Computed values

ZrHfO4 (Pc, no. 7), vacancy–Sc defect pair (V_O–Sc_Hf), spin-1/2 center of approximate C1 symmetry in the +2 charge state, on the O site bonded to 2 Hf and 1 Zr (mean bond length 2.11 Å), polar o-phase, Hf and Zr ordered on alternate (001) planes by PBEsol on HSE06 geometries → net spin magnetization summed over all Hf sites -0.01 electrons, net spin magnetization summed over all O sites 1.04 electrons, net spin magnetization summed over all Sc sites -0.01 electrons, net spin magnetization summed over all Zr sites -0.02 electrons
amorphous In-Ga-Zn oxide (In:Ga:Zn = 3:1:2), Zn atom (with a share of the trapped electrons; neighbours O at 1.99, 2.03 and 2.07 Å; nearest metal Ga at 2.49 Å; 1.48 Å from the defect) at an O vacancy with one H 3.6 Å away (charge -1; as H on metal; the missing O was bonded to 3 In and 1 Ga; the metals nearest to the vacant site are Zn at 1.5 Å, Ga at 1.6 Å, In at 2.5 Å, Zn at 2.8 Å and Zn at 3.5 Å) by r²SCAN (remark: not checked against measurements; a learned potential made the glass; it may ionize in a larger cell; metals trap two of the electrons, and in HSE06 such forms are almost never as stable as charge +1; without the cell's charged background, about 0.2 eV higher per unit of positive charge; with the core hole its sign may differ) → initial-state Zn 1s core-level shift (CLS) from the mean Zn binding energy in the defect-free film 0.54 eV, Zn 1s binding energy shift in the initial-state approximation, relative to the same atom without the defect 0.39 eV
amorphous In-Zn oxide (In:Zn = 2:1), O atom (bonded to 3 In and 1 Zn; 3.91 Å from the defect) at interstitial H (charge +1; as a hydroxyl; nearest metals Zn at 2.4 Å, Zn at 2.5 Å, In at 2.6 Å, Zn at 2.6 Å and Zn at 3.0 Å) by LAK on r2SCAN geometries (remark: such values missed their lab check; a learned potential made the glass) → ¹⁷O quadrupolar coupling constant C_Q -2.40 MHz
splitting of surface-bound SiCl2N(CH3)2 into surface-bound SiClN(CH3)2 and one chlorine adatom on the nickel/silicon-terminated (010) face of NiSi (b the shortest axis, c the longest) by RPBE//rev-vdW-DF2 (remark: not checked against measurements) → energy of reaction with all species adsorbed separately -0.80 eV
uncovered (111) face of aluminum, W atom (in F5W; bonded to 5 F, and to Al of the surface) of the adsorbed product of the step WF6 → WF5* + F*, adsorption density 0.91 nm⁻² by RPBE ΔSCF on r2SCAN+rVV10 geometries (remark: not checked against measurements; the product may have lower forms; less sure for a transition metal in a compound) → work-function-corrected W 4f7/2 binding energy shift vs. W with 6 bonded F neighbours in WF6 vapour (Φ of the adsorbate-free surface added) -8.47 eV
cubic Sc2O3 (Ia-3), N on O's site next to N on O's site, in its lowest form at each charge by DD-r2SCAN (remark: not checked against measurements) → Ω_rel for q = +3 with E_F at the valence-band maximum 11.5 Å³, relaxation volume for q = +3, E_F at the CBM 15.4 Å³
Pca2₁ Hf0.5Zr0.5O2 with Al on 3.12% and P on 3.12% of the cation sites, zero stress, single Hf15Zr15AlPO64 SQS, lowest-energy unconstrained switching path found, 32 f.u. reversed by GGA-PBEsol (remark: not checked against measurements; the saddle is unconfirmed) → switching barrier E_b 3.3 meV per formula unit
initially bare Si(111), with adatoms and rest atoms (2×2), after adsorbing 3.9 HBr per nm², 1.53 nm² cell by r2SCAN+rVV10 (remark: a rebuilt layer, which a real surface needn't reach; this method missed its lab check on level shifts) → E_v of the slab's upper half relative to E_vac -5.46 eV, LUMO level of the upper half of the slab relative to vacuum -4.22 eV
perovskite BaTiO3 with 1 substitutional In_Ti and 1 interstitial H in 8 formula units, minimum-energy configuration among those sampled, fully optimized, P1 symmetry, a ≤ b ≤ c in pseudocubic notation by DFT-LDA (remark: the same calculation in r2SCAN+rVV10 missed its lab check; the cell is polar, so this may be a frozen ferroelectric's response) → soft phonon frequency for polarization along a 89 cm^-1, soft-mode frequency along the b axis 137 cm^-1, soft-mode wavenumber along c 166 cm^-1, relative weight of the soft mode in the phonon part of the permittivity (E ∥ a) 0.35, ratio of the soft-mode dielectric strength to the ionic permittivity along b 0.19, soft-mode fraction of the ionic dielectric constant along c 0.15
SiC (F-43m, no. 216), Al_i at the C-terminated core of the 90° Shockley partial, Burgers vector 1/6⟨112⟩, line along ⟨110⟩, glide plane (111), core structure: glide set, with the double-period reconstruction, one defect per 12.3 Å of line by dielectric-dependent r2SCAN hybrid on r2SCAN geometries (remark: the same calculation in r2SCAN missed its lab check in Si) → E_b to the dislocation (E_b > 0 attractive), E_F at midgap, q_core = +1, q_bulk = +3 2.71 eV
α-Al2O3 (R-3c), interstitial Ru, charge +1, spin 1/2, about Ci symmetry, nucleus: Al with 6 O at 1.84 to 1.97 Å, 3.67 Å from the atom with the most spin, mean of 2 alike by HSE → atomic spin population (Voronoi partitioning) 0.001 electrons
wurtzite GaN (P63mc), K on Ga's site, charge +1, spin 3/2, about Cs symmetry, nucleus: N with 3 Ga at 1.94 to 1.96 Å and 1 K at 2.36 Å, with the most spin, mean of 3 alike by HSE (remark: a state with opposed spins is lower; the ground state is unsure) → spin-up minus spin-down p occupation in the atom's PAW sphere 0.544 electrons